Calculated properties

Within DFT-PBEsol, a neutral Al vacancy in MgAlB4 (Immm) (24-atom cell, from the pure elements) is found to have a formation energy of 2.27 eV. Within SevenNet-0+D3(BJ) (machine-learned potential), a neutral vacancy on the Hf sublattice (VHf) in polar orthorhombic HfO2 (Pca21, orthorhombic) (in the oxygen-rich limit, using a cell of 24 atoms) is found to have a formation energy of 5.27 eV. Within DFT-PBEsol, neutral antisite Ti on the Sr sublattice (TiSr) in tetragonal ordered SrHf0.5Ti0.5O3 (I4/m, tetragonal) (supercell size: 30 atoms, reference: pure elements) is found to have a formation energy of 3.32 eV. Within DFT-PBEsol, a neutral vacancy on the Co sublattice (VCo) in tetragonal NiCoSi4 (P4/mmm, tetragonal) (-2% biaxial (001) strain, 24-atom supercell, elemental reference states) is found to have a formation energy of 3.09 eV. Within PET-MAD-S 1.6 (machine-learned potential), a neutral interstitial F atom (F_i) in trigonal Si2CGe (P3m1, trigonal) (supercell size: 36 atoms, reference: pure elements) is found to have a formation energy of -2.28 eV. Neutral antisite Al on the Ni sublattice (AlNi) in tetragonal Al3NiRu (I4mm, tetragonal) (supercell size: 25 atoms, reference: pure elements) was studied in DFT-r2SCAN, where its formation energy equals 1.49 eV. Neutral antisite Sn on the Se sublattice (SnSe) (next to 3 Sn) in trigonal ordered Sn0.5Ge0.5Se2 (P-3m1, trigonal) (supercell size: 24 atoms, reference: pure elements) was studied in PBE+D3(BJ), where its formation energy equals 0.14 eV. Neutral antisite N on the Ge sublattice (NGe) in hexagonal ordered Ge1.5Si1.5N4 (P-6, hexagonal) (supercell size: 28 atoms, reference: pure elements) was studied in revTPSS (remark: doubtful: it includes the strain energy of another functional's geometry), where its formation energy equals 7.06 eV. Within DFT-PBEsol, a neutral N interstitial in B20 NiSi (P213) (32-atom cell, Ni-rich) is found to have a formation energy of 1.44 eV. A neutral vacancy on the Hg sublattice (VHg) in hexagonal Hg2La (P6/mmm, hexagonal) (in the mercury-rich limit, using a cell of 36 atoms) was studied in PET-OMAD-S (machine-learned potential), where its formation energy equals 1.00 eV. A neutral Ti-on-Ta antisite in TiTaAgAl3 (Amm2) (36-atom cell, from the pure elements) was studied in DFT-PBE, where its formation energy equals -0.58 eV. Within DFT-PBE, a neutral vacancy on the Mo sublattice (VMo) in orthorhombic ordered W0.5Mo0.5N (Pmm2, orthorhombic) (supercell size: 32 atoms, reference: pure elements) is found to have a formation energy of -1.49 eV. Neutral antisite Ti on the Zr sublattice (TiZr) in trigonal TiZrHfN3 (P3m1, trigonal) (+1.5% biaxial (0001) strain, 24-atom supercell, elemental reference states) was studied in DFT (LDA) (remark: doubtful: it includes the strain energy of another functional's geometry), where its formation energy equals 0.43 eV. Within DFT-PBE, a neutral vacancy on the Hf sublattice (VHf) in rhombohedral TaHfC2 (R-3m, rhombohedral) (supercell size: 28 atoms, reference: pure elements) is found to have a formation energy of 5.91 eV. A neutral Ga interstitial in GaF3 (R-3c) (32-atom cell, F-rich) was studied in DFT-PBEsol (remark: doubtful), where its formation energy equals 13.78 eV. A neutral vacancy on the O sublattice (VO) (next to 3 Ga) in monoclinic Ga3ScO6 (Cm, monoclinic) (supercell size: 30 atoms, reference: pure elements) was studied in DFT (LDA) (remark: doubtful: it includes the strain energy of another functional's geometry), where its formation energy equals 4.75 eV. Within SevenNet-0 (machine-learned potential), a neutral vacancy on the Li sublattice (VLi) in antifluorite Li2S (in the sulfur-rich limit, using a cell of 48 atoms) is found to have a formation energy of -0.04 eV. Within WC, neutral antisite Nb on the vanadium sublattice (Nb_V) in tetragonal VNb2CN2 (I4/mmm, tetragonal) (supercell size: 30 atoms, reference: pure elements) (remark: doubtful: it includes the strain energy of another functional's geometry) is found to have a formation energy of -0.35 eV. Within PBE+D3(BJ), a neutral vacancy on the Pt sublattice (VPt) in 1T-PtSSe (supercell size: 27 atoms, reference: pure elements) is found to have a formation energy of 2.45 eV. A neutral interstitial H atom (H_i) in tetragonal SrSe (I4/mmm, tetragonal) (32-atom supercell at +3% equibiaxial strain parallel to (001), Sr-rich growth conditions) was studied in SevenNet-l3i5 (machine-learned potential), where its formation energy equals 0.99 eV. Within r2SCAN+D3(BJ)-ATM, a neutral vacancy on the Se sublattice (VSe) (site 4 of 4) in hexagonal ordered W0.25Mo0.75Se2 (P-6m2, hexagonal) (supercell size: 48 atoms, reference: pure elements) is found to have a formation energy of 3.23 eV. Within LAK, a neutral Cs interstitial in Cs2NbF6 (P-3m1) (27-atom cell, from the pure elements) (remark: doubtful: it includes the strain energy of another functional's geometry) is found to have a formation energy of 0.93 eV. Within MACE-MPA-0 (machine-learned potential), a neutral interstitial C atom (C_i) in hexagonal VTaN2 (P-6m2, hexagonal) (supercell size: 36 atoms, reference: pure elements) is found to have a formation energy of 2.93 eV. Within DFT-PBEsol, a neutral Ga-on-B antisite (site 1 of 2) in GaAl3B2N6 (Cm) (36-atom cell, from the pure elements) is found to have a formation energy of 0.84 eV.